compound  case  functional  remark  result
NH₃* + Cl* → NH₂* + HCl* over Rh(111) at an Cl precoverage of 4.0 per nm²  periodic surface cell of 1.01 square nanometres  r2SCAN+rVV10//rev-vdW-DF2  not checked against measurements; an adsorbed state may be short-lived; the slab's lower magnetic state isn't used  reaction energy with each species adsorbed separately 1.58 eV
gas-phase reaction between MoO₂F₂ and SiH₂ yielding the insertion product MoO₂(SiH₂F)F  -  ωB97M-V//ωB97X-D3(BJ)  this method missed its lab check on transition metals' reaction enthalpies; a species has a lower, rearranged form  heat of reaction ΔH at 298 K -228.7 kJ/mol; ΔG_rxn (100 °C, 1 bar) -177.3 kJ/mol; ΔG_rxn (200 °C, 1 bar) -162.8 kJ/mol; ΔG_rxn (300 °C, 1 bar) -148.3 kJ/mol; ΔG_rxn (400 °C, 1 bar) -133.8 kJ/mol
gaseous PH(OSiMe3)  name: hydrido(trimethylsiloxo)phosphorus  ωB97M-V//ωB97X-D3(BJ)  not checked against measurements  IP_ad 7.33 eV
single Pt adatom on freestanding single-layer h-BN with an N-centred tetravacancy (central N and its three neighbours removed)  -  HSE06+rVV10 on r2SCAN+rVV10 geometries  the same calculation in r2SCAN+rVV10 missed its lab check  binding energy at the most stable site, relative to the free atom (positive = bound) 7.23 eV; energy at the global minimum site vs. adatom on the pristine sheet -5.68 eV
the gas-phase dissociative electron attachment e⁻ + GeMe(OMe)2 → Ge(OMe)2⁻ + CH3  -  PBE0-D3(BJ)//ωB97X-D3(BJ)  not checked against measurements  thermochemical threshold at 0 K 0.74 eV
bare TiN(100)  reaction C5H13O2Si* + H2 → C5H14O2Si + H* at a full inhibitor layer of trimethoxy(propyl)silane (bound by Si(nPr)(OMe)3 → SiC5H13O2* + CH3O*; 1.7 per nm²), 1.78 nm² cell  rev-vdW-DF2//r2SCAN+rVV10  r2SCAN+rVV10 missed its lab check on layers' densities and losses; a higher saddle may lie on the way  energy of the transition state with respect to the separated reactants 1.58 eV
amorphous multicomponent oxide with In, Ga and Zn cations in a mole ratio of 2:3:1  O vacancy (charge +1; the missing O was bonded to 1 In and 2 Ga; nearest metals Ga at 1.7 Å, In at 2.1 Å, Ga at 2.3 Å, Ga at 3.2 Å and Ga at 3.7 Å)  HSE06 on r2SCAN geometries  not checked against measurements; a learned potential made the glass; this form is never the stable one in HSE06  rms EPR linewidth ΔB_rms (whole pattern, In, Ga and H hyperfine structure) 112.4 mT; standard deviation of the full EPR spectrum due to In, Ga and H hyperfine splittings excluding the largest-contributing nucleus 40.5 mT; spin-density participation ratio normalised to a cell of about 170 atoms 0.030
MoF₆(a) + SiH₃(a) → MoF₅(a) + SiH₃F(a) on a Mo(111) surface  -  r2SCAN+rVV10//rev-vdW-DF2  this method puts whole depositions too far uphill  reaction energy with each species adsorbed separately -0.78 eV